DFT results

- Hf2ZrRhAu2Al3 [Amm2, no. 38], neutral antisite hafnium on the aluminum sublattice (site 2 of 2), 36 atoms per supercell: HSE06 hybrid DFT N(E) within ~0.4 eV of EF 0.358 states/eV per atom
- CdZn4S2Te3 [Cm, no. 8]: DFT (PBEsol) electron effective mass 0.10 m_0
- MoIr3O8 [R-3, no. 148]: r2SCAN meta-GGA a-axis length 6.953 angstrom, lattice parameter c 8.522 angstrom
- GaAl5P2As4 [P3m1, no. 156], neutral aluminum vacancy (site 2 of 5), 48 atoms per supercell: HLE16 (remark: doubtful: the moment doesn't fit the electron count, so bands are partly filled on this k-mesh) total magnetization of the cell 1.224 Bohr magnetons, largest local magnetic moment (spin contribution) 0.392 Bohr magnetons
- (110)-oriented half-Heusler ZrNiGe surface, d_slab = 4.1 Å: HSEsol+SOC theoretical energy gap 0.6 eV
- LaRhAgGa2 [Cmme], Cu substituting for Ag, 1 in 6: HSE06 hybrid DFT (remark: doubtful: it includes the strain energy of another functional's geometry) substitution energy -0.3 eV
- Ca3NSb [P63/mmc], As substituting for Sb, 1 in 6: r2SCAN meta-GGA a-axis length 6.813 angstrom, lattice parameter c 5.951 angstrom, average bond length at the dopant site (12 nearest neighbors) 3.506 angstrom, relative change in volume per atom -1.388 %
- CdHgSSe [Pm, no. 6], gold incorporated on the cadmium sublattice (site 1 of 2), 1 out of 8: OFR2 (remark: doubtful: it includes the strain energy of another functional's geometry) substitution energy 2.2 eV
- (100)-oriented In2AlAs2Sb surface [I-4m2, no. 119], d_slab = 10.8 Å: HISS+SOC E_vac − E_VBM 5.2 eV
- Co8PdPtNi4 [Pm]: DFT (PBEsol) total magnetic moment per atom 1.2 μB/atom
- NiHgF6 [R-3, no. 148], gallium incorporated on the mercury sublattice, 1 out of 4: PBEsol+SOC total magnetization of the cell 1.008 Bohr magnetons, largest local magnetic moment (spin contribution) 0.277 Bohr magnetons, maximum on-site orbital magnetic moment (absolute value) 0.015 Bohr magnetons
- CuRuBr6 [C2/m], sheet, 2 layers: r2SCAN+D3(BJ) E_vac − E_VBM 6.5 eV